First-principles data

At the r2SCAN+SOC level, strontium bismuth iron oxide (Sr₂BiFeO₆) (space group I4/m, #87) shows a magnetic anisotropy constant K of -1.18 MJ/m³ and an E_MCA of -0.97 meV per magnetic atom.

At the r²SCAN level, the Y-Co-Zn compound YCo₂Zn₅ (space group Immm, #71) shows a plasma frequency ωp of 3.74 eV, a √⟨v_F²⟩ of 4.64 ×10⁵ m/s, a ρλ of 17.1 ×10⁻¹⁶ Ω m², a minimum plasma frequency of 3.18 eV, a largest principal plasma frequency of 4.41 eV and a product of resistivity and electron mean free path along the most favourable axis of 12.8 ×10⁻¹⁶ Ω m².